DFT results

Compound, Space group, Functional, Harmonic heat capacity per volume at 298 K by r2SCAN [MJ/(m³·K)]
Li3FeMoO5, P1, "derived from harmonic phonons (r2SCAN, with PBEsol+U's Born charges)", 3.54